Calculated properties

formula	space group	system	theory	result
Ti-Cu-Ni compound Ti5CuNi2	P4/mmm	-	DFT-r2SCAN	volume 14.3 Å³/atom
calcium magnesium titanium oxide (CaMgTi4O10)	Amm2	uniaxially strained by -0.5% along [001]	DFT-HSE06	longest distance from O to its first shell of neighbours 2.134 Å